Calculated properties

compound; space group; case; functional; remark; emission width at 0 K (electron capture at charge +1) [eV]
wurtzite GaN; P63mc; vacancy of Ga, net spin 0 μB at charge +1 and 1 μB at charge 0, in a metastable form at charge 0; DD-r2SCAN; "the spin is unsure; may be a broken-symmetry spin state; such values missed their lab check"; 0.32